A free-standing 4.96 nm thick (010) film of TiSi2 in Cmcm (36 atomic layers, both faces Si-terminated and cut 1.99 Å above the next Ti layer, 300 K, current along [100], by projection on atomic spheres) was studied in r²SCAN, where its G<sub>surf</sub>/G<sub>total</sub> (ballistic, surface states having over 75% of their weight within 5 Å of the surface) equals 24 %.
A Zn atom (with a share of the trapped electrons; neighbours O at 1.89 and 1.95 Å; nearest metal Zn at 2.56 Å; 1.77 Å from the defect) at an O vacancy with one H 3.7 Å away (charge -1; as H on metal; the missing O was bonded to 1 In and 2 Zn; the metals nearest to the vacant site are In at 1.7 Å, Zn at 1.8 Å, Zn at 1.9 Å, Zn at 2.5 Å and Zn at 3.2 Å) in low-density a-InGaZnO<sub>4</sub> (ρ = 5.24 g/cm³) was studied in HSE06 ΔSCF on r2SCAN geometries (remark: not checked against measurements; a learned potential made the glass; metals trap two of the electrons, and in HSE06 such forms are almost never as stable as charge +1; without the cell's charged background, about 0.2 eV higher per unit of positive charge), where its Zn 2p chemical shift in binding energy, referenced to the average of all Zn sites in the defect-free film equals 0.11 eV.
Within LDA, an antiparallel bilayer of CdI2 sliding from AbC AcB to AbC BaC stacking (sites lettered from the bottom, anions in capitals) (remark: not checked against measurements) is found to have a FK-model line energy of a shear stacking boundary of 0.456 eV/nm, a tensile domain wall energy (Frenkel-Kontorova model) of 0.777 eV/nm and a width of a tensile domain wall in the Frenkel–Kontorova model of 4.82 nm.
polar Pca2₁ HfO<sub>2</sub> with anion-site N at 3.12% and charge-compensating O vacancies at 1.56% of the O sites ((111) film, 0% biaxial strain, Hf<sub>32</sub>O<sub>61</sub>N<sub>2</sub> supercell, uniform switching with polar and spacer layers exchanging roles) was studied in r2SCAN+rVV10 (remark: this method missed its lab check; another path to the same state is lower; real films switch at far lower fields), where its intrinsic E<sub>c</sub> from the steepest slope of the path (forward) equals 17.1 MV/cm and its homogeneous-switching coercive field from the path's steepest slope, backward equals 14.4 MV/cm.
Within PBEsol ΔSCF on r2SCAN+rVV10 geometries, an O atom (bonded to C and Ti) of intact adsorbed Ti(OMe)4 on uncovered (111) face of CoSi<sub>2</sub> with a terminal silicon–cobalt–silicon trilayer (adsorbate coverage of 0.91 per nm²) (remark: its lab check passed, but had no case like this; the hole is probably overscreened in this small cell) is found to have a binding energy of the O 1s photoemission line (zero at the Fermi level, calibrated using one measured line) of 531.72 eV.
Within r²SCAN, AlAs (F-43m) at a substitutional S doping level of 6.8×10²⁰ cm⁻³ (As-site dopant fraction x = 3.12%) (neutral dopants in a periodic supercell, undoped r2SCAN lattice parameters) (remark: the same calculation in HSE06 missed its lab check) is found to have a spin–orbit coupling (SOC) correction to the optical mass for rigid-band filling of the pure host to the same electron density of 0.0 %.
Within rev-vdW-DF2, the band of the twist of NH2 bonded to Ru and Si (mixed with the wag of NH2 bonded to Ru and Si; one mode per cell) at the reacting site after the step Ru(chd)(CO)3 → Ru(chd)(CO)2* + CO (chd = 1,3-cyclohexadiene) on β-phase Si<sub>3</sub>N<sub>4</sub> (0001) surface with areal densities of 6.0 NH<sub>2</sub>/nm² and 6.0 NH/nm² (1.5 nm² surface cell) (remark: not checked against measurements; the product may have lower forms) is found to have an I<sub>IR</sub> per cell (E ⊥ surface) of 15 km/mol.
an O vacancy with added NH near the interface of amorphous HfO2 on amorphous InGaZn4O7 (0.6 Å into the amorphous InGaZn4O7 from interface 1) was studied in r²SCAN (remark: one site in one model; shallow levels aren't counted; the passivant doesn't stay bonded at the defect; includes a wider rearrangement of the stack; a more oxidized form may be more stable; its depth differs with its charge), where its stable charge state at the VBM of amorphous InGaZn<sub>4</sub>O<sub>7</sub> equals 6 e.
Within RPBE//rev-vdW-DF2, HF adsorbed on the Al/Cu-terminated (101) surface of θ-CuAl<sub>2</sub> (remark: the same calculation in rev-vdW-DF2 missed its lab check) is found to have an E<sub>ads</sub> (negative if bound) of -0.06 eV.
Hf(cyclo[CCHCHCHCH])Cp(NH) adsorbed on Hf/N-terminated HfN(100) was studied in RPBE//rev-vdW-DF2 (remark: the same calculation in rev-vdW-DF2 missed its lab check), where its energy of formation from Hf(s), CH<sub>4</sub>(g), NH<sub>3</sub>(g) and H<sub>2</sub>(g) equals 10.13 eV.
The complex formed by a vacancy on the Al sublattice and substitutional C on the N site in AlN (total magnetic moment 0 μB for q = +2 and 1 μB for q = +1) was studied in HISS (remark: it has rearranged away from the named sites; the same atoms are lower as another defect; one charge is never the lowest (negative U); an unsure charge correction; such barriers missed their lab check, and real ones can be far lower), where its E<sub>b</sub> (Marcus), electron capture, q = +2 equals 0.88 eV, its hole capture barrier E<sub>b</sub> (classical, CCD, initial charge state q = +1) equals 1.56 eV and its hole capture barrier from Marcus theory (initial charge state +1) equals 0.74 eV.
Within harmonic transition-state theory on RPBE//rev-vdW-DF2, the reaction MoO2I2* → MoO2I* + I* on Mo(321) precovered with 16.2 B per nm² (1.11 nm² cell) (remark: the search may have missed a lower arrangement of the layer; no saddle was found on the path; may be too fast, as any rise to the separated fragments isn't counted) is found to have a log₁₀ of the surface reaction probability per collision from the gas phase at 300 °C of 0.0.
Within PBEsol on HSE06 geometries, the Rh interstitial in GaN (Q = +2, S = 1/2, point group ~Cs) is found to have a total spin population on the Ga atoms of 0.07 electrons, a total spin population on the N atoms of 0.35 electrons and a total spin population on the Rh atoms of 0.58 electrons.
Within r2SCAN+rVV10 on rev-vdW-DF2 geometries, an ordered monolayer of the aminosilane C12H29NSi (O-H* + R-SiMe2(NMe2) → O-SiMe2R* + HNMe2, R = octyl) on hydroxylated rutile SnO2(110), with 4.7 terminal OH and 4.7 bridging OH per nm² (2.33 molecules/nm², 1 per cell) (remark: not checked against measurements; sensitive to the slab's thickness) is found to have a ΔE<sub>rxn</sub> per molecule (vs uncoated surface + gas, negative if favourable) of -1.21 eV.
Within r²SCAN, Re at the coincidence-lattice interface between Cu(111) and Si-terminated 3C-SiC(111) (one solute atom per 0.72 nm², with SiC strained -1.4% and -1.4% to fit a 13:9 surface-cell match at 13.9° rotation) (remark: not checked against measurements; an idealized interface, with no sites tried inside the SiC; the conductor would break within itself first) is found to have a free-surface segregation energy in copper, solute on the Cu fracture surface, referenced to a bulk substitutional site (negative if bound) of 0.00 eV.
the Si-N bond-breaking reaction in wet etching of silicon nitride by aqueous F⁻ (cluster model SiF<sub>3</sub>-NHSi(NH<sub>2</sub>)<sub>3</sub>) (3 added explicit waters, c(etchant) = 1 mol/L, along the associative path) was studied in LC-ωPBE-D3(BJ)/SMD//B3LYP-D4 (remark: this method missed its lab check), where its ΔG(INT3, adduct) vs. separated reactants at 25 °C equals -0.8 kJ mol⁻¹, its free energy of the H-transfer transition state TS4 relative to the isolated reactants at 25 °C equals 13.6 kJ mol⁻¹, its free energy of the adduct INT4 relative to the isolated reactants at 25 °C equals -49.0 kJ mol⁻¹, its G<sub>rel</sub> of the 5th TS (Si-N bond scission, T = 25 °C, referenced to separated reactants) equals -16.9 kJ mol⁻¹ and its Gibbs energy ΔG of the post-reactive complex relative to the reactants at infinite separation (25 °C) equals -42.8 kJ mol⁻¹.
Interstitial B diffusion in cubic W in Pm-3n was studied in r²SCAN (remark: this method missed its lab check on diffusivities), where its activation barrier for 3D migration neglecting zero-point vibrational energy equals 0.67 eV and its activation barrier for 3D migration including zero-point vibrational energy equals 0.64 eV.
Within r2SCAN+rVV10, the reaction Ca(tfac)2* + 2 H* (on O) → Ca vacancy holding 2 H + Ca(tfac)2(g) (tfac = trifluoroacetylacetonate) at a top Ca atom (originally bonded to 5 O) on bare (100) facet of CaO (1.37 nm² supercell) (remark: not checked against measurements) is found to have an energy change on desorption of the etch product of 4.43 eV.
A Ga atom (with a share of the trapped electrons; neighbours O at 1.87, 1.89 and 2.10 Å; nearest metal Ga at 2.55 Å; 1.47 Å from the defect) at an O vacancy (charge 0; the missing O was bonded to 2 Ga and 1 Zn; nearest metals Ga at 1.5 Å, Ga at 1.7 Å, Ga at 3.5 Å, Ga at 3.6 Å and Zn at 3.6 Å) in amorphous gallium zinc oxide with an atomic Ga:Zn ratio of 1:1 was studied in r²SCAN (remark: a learned potential made the glass; includes a lasting rearrangement of the glass), where its n<sub>s</sub>(defect) − n<sub>s</sub>(no defect) within the same atom's sphere equals 0.11.
Within r2SCAN+rVV10, the reaction Si-O + HCl → Si-Cl + H-O of one molecule with one Si-O bond in normal-density amorphous SiO<sub>2</sub> generated by bond switching (for cleavage of one 1.62 Å bond selected for a low transition-state energy, where the attacked Si has 4 O neighbors and the departing O has 2 Si neighbors, with an Si–O–Si angle of 122°) (remark: this method missed its lab check on reaction energies; the glass is a bond-switching model; the attacked bond doesn't fully break) is found to have a ΔG<sub>r</sub> (T = 25 °C, p<sub>i</sub> = 1 bar for every gas) of 0.75 eV, a ΔG<sub>r</sub> (T = 400 °C, p<sub>i</sub> = 1 bar for every gas) of 1.35 eV and a ΔG<sub>r</sub> (T = 900 °C, p<sub>i</sub> = 1 bar for every gas) of 2.11 eV.
Within CCSD(T)//ωB97X-D3(BJ), the reaction of SiCl<sub>2</sub>(OCH<sub>3</sub>)<sub>2</sub> with CH<sub>3</sub>OH to form SiCl(OCH<sub>3</sub>)<sub>3</sub> and HCl in the gas phase is found to have a molar reaction enthalpy Δ<sub>r</sub>H at T = 298 K of -26.4 kJ mol⁻¹.
Within LAK on r2SCAN geometries, an In atom (bonded to 6 O; to 5 O without the defect; 3.02 Å from the defect) at an O vacancy (charge 0; the missing O was bonded to 3 In; nearest metals In at 1.9 Å, In at 1.9 Å, In at 2.5 Å, In at 3.0 Å and Ga at 3.4 Å) in amorphous multicomponent oxide with In, Ga and Zn cations in a mole ratio of 3:2:1 (remark: such values missed their lab check, which had only other elements; a learned potential made the glass) is found to have a QCC C_Q for In-115 of 379 MHz.
Within PBEsol ΔSCF on HSE06 geometries, an O atom (bonded to 2 Si at 1.61 to 1.65 Å with an angle of 148°; 2.2 Å from the defect's centre; 1.1 Å into the amorphous SiO2 from the Si/SiO2 interface at the channel's upper face) at an O vacancy (charge 0; 0.1 Å into the amorphous SiO2 from the Si/SiO2 interface at the channel's upper face) in a stack of Si(001)/SiO<sub>2</sub>/Hf<sub>0.5</sub>Zr<sub>0.5</sub>O<sub>2</sub> stack (remark: atoms' shifts narrowly missed their lab check; one small model of the interface) is found to have a ΔBE of O 1s (reference: mean line inside the a-SiO<sub>2</sub> on top of the channel, defect absent) of -0.61 eV, an initial-state effect on the O 1s core-level shift relative to the mean O 1s line of pristine amorphous SiO<sub>2</sub> on the channel's upper face of 0.04 eV and a final-state contribution to the O 1s core-level shift, referenced to the mean line in the defect-free amorphous SiO<sub>2</sub> on the channel's upper face of -0.65 eV.
hydrogen incorporated at one Al lattice site 5.4 Å beneath the Al<sub>3</sub>Ti(110) surface (Al-terminated) (vacancy formation included, H at the side of the vacancy) was studied in rev-vdW-DF2 (remark: this method missed its lab check on pure metals), where its substitution energy of H for Al, H from gaseous ½ H<sub>2</sub>, Al returned to solid Al equals 2.10 eV.